First-principles data

LiSbSe2 (space group Cm, monoclinic), biaxially strained by -1.5% in the (001) plane
functional: PBE+D3
calculated band gap: 0.00 eV

Sn2PbBaO6 (space group P4/mmm, tetragonal)
functional: DFT (PBE)
mean electron mass: 0.21 electron masses

LiNbS3 (space group R3c), -4.5% biaxial strain in the (0001) plane
functional: DFT (r2SCAN)
strain normal to the (0001) plane: 3.547 %

MoZrTi2C4 (space group C2/m, monoclinic), biaxially strained by -1.5% in the (001) plane
functional: DFT (r2SCAN)
longest distance from Ti to its first shell of neighbours: 2.256 Å
strain normal to the (001) plane: 0.820 %